First-principles data

Calculations on a (100) slab of PtNa2S2 [Cmc21, orthorhombic] (3.6 Å film) with DFT (r2SCAN) yield a mean nearest-neighbour distance of 2.459 angstrom, a distance between the top and bottom atomic planes of the slab of 2.367 angstrom and a minimum distance between any two atoms of 2.209 angstrom.
Calculations on a (10-10) slab of Zn2Ni3Hf [P-3m1, trigonal] (3.6 Å film) with DFT (r2SCAN) yield a mean nearest-neighbour distance of 2.363 angstrom, a distance between the top and bottom atomic planes of the slab of 2.559 angstrom and a minimum distance between any two atoms of 2.296 angstrom.
Calculations on a (001) slab of Ru2GdB2 [Fddd, orthorhombic] (9.7 Å film) with DFT-PBEsol yield a mean nearest-neighbour distance of 2.150 angstrom, a distance between the top and bottom atomic planes of the slab of 9.041 angstrom and a minimum distance between any two atoms of 1.933 angstrom.
With DFT (r2SCAN), we obtain for a (010) slab of Ga4Ag2Sc3 [C2/m, monoclinic] (8.8 Å film) a mean nearest-neighbour distance of 2.679 angstrom, a distance between the top and bottom atomic planes of the slab of 6.887 angstrom and a minimum distance between any two atoms of 2.505 angstrom.
With DFT-PBEsol, we obtain for a (001) film of Y2Pt6Al (about 12 Å thick (on the ordered crystal's own axes), with Au for the outermost Pt) a mean nearest-neighbour distance of 2.584 angstrom, a distance between the outermost atomic planes of 10.02 angstrom and a nearest-neighbour distance from a substitution site to the rest of the slab of 2.551 angstrom.
With DFT (r2SCAN), we obtain for a (001) slab of AgCo4Se8 [F-43m, cubic] (5.0 Å film) a mean nearest-neighbour distance of 2.288 angstrom, a distance between the top and bottom atomic planes of the slab of 2.933 angstrom and a minimum distance between any two atoms of 2.242 angstrom.
With DFT (r2SCAN), we obtain for the (311) surface of Pd [Fm-3m] (3.5 Å film) a mean nearest-neighbour distance of 2.682 angstrom, a distance between the top and bottom atomic planes of the slab of 2.229 angstrom and a minimum distance between any two atoms of 2.660 angstrom.
Calculations on a (11-20) slab of Au3Pt [P-6m2, hexagonal] (7.0 Å film) with DFT (r2SCAN) yield a mean nearest-neighbour distance of 2.712 angstrom, a distance between the top and bottom atomic planes of the slab of 5.631 angstrom and a minimum distance between any two atoms of 2.557 angstrom.
With DFT (r2SCAN), we obtain for a (10-10) slab of Sn2Al3PtCa3 [P-62m, hexagonal] (18.8 Å film) a mean nearest-neighbour distance of 2.832 angstrom, a distance between the top and bottom atomic planes of the slab of 17.71 angstrom and a minimum distance between any two atoms of 2.644 angstrom.
Calculations on the (100) surface of Ba2AgO4 [I4/mmm] (10.3 Å film) with DFT (r2SCAN) yield a mean nearest-neighbour distance of 2.205 angstrom, a distance between the top and bottom atomic planes of the slab of 8.394 angstrom and a minimum distance between any two atoms of 2.022 angstrom.
With DFT (r2SCAN), we obtain for a (110) slab of InRh8 [I4/mmm, tetragonal] (11.5 Å film) a mean nearest-neighbour distance of 2.645 angstrom, a distance between the top and bottom atomic planes of the slab of 9.614 angstrom and a minimum distance between any two atoms of 2.609 angstrom.
Calculations on a (110) slab of MoV2Si [Ama2, orthorhombic] (9.6 Å film) with DFT (r2SCAN) yield a mean nearest-neighbour distance of 2.405 angstrom, a distance between the top and bottom atomic planes of the slab of 8.302 angstrom and a minimum distance between any two atoms of 2.281 angstrom.